Calculated properties

Formula	Space group	Functional	ΔE_f [eV atom⁻¹]
trigonal Ga1 O1 P1 Sr1	No. 156	r2SCAN	-1.79